First-principles data

orthorhombic NiPdZn$_{10}$ (space group Imm2, No. 44) by DFT-LDA (remark: doubtful: it includes the strain energy of another functional's geometry) → mixing enthalpy with respect to P$\bar{6}$2m PdZn$_{5}$ and P$\bar{6}$2m NiZn$_{5}$ 1.761 meV atom⁻¹